Computed values

formula	symmetry	system	method	cleavage energy E_cl [J/m2]
1T-SnSe2	P-3m1	2D form, 2 layers	PBE+D3(BJ)	0.37